First-principles data

## Al2Ga2SbAs3 (Pmm2), +1.5% biaxial strain in the (001) plane, other dimensions held
GFN1-xTB (tight binding) results
remark: without LO-TO splitting
highest phonon wavenumber at q = 0 (without LO–TO splitting): 340 1/cm

## Y2Se3 (R-3c)
B3PW91 results
remark: without LO-TO splitting
highest phonon wavenumber at q = 0 (without LO–TO splitting): 201 1/cm